Simulation summary

We ran r2SCAN+SOC on the (001) Ca3Ir2Zn3 surface (Cmcm, no. 63) (slab thickness = 7.4 Å) and found that its work function is 3.90 eV.